Simulation summary

PET-MAD-S 1.6 (machine-learned potential) run on Hf₂Ti₃ZrN₆ (space group P3̄m1, #164) finished: stiffness matrix element C44 = 181.4 GPa, Hill-averaged Poisson ratio = 0.242, polycrystalline longitudinal sound velocity = 6.952 km/s, aggregate shear-wave velocity V_S = 4.054 km/s, Debye temperature (elastic) = 607.6 K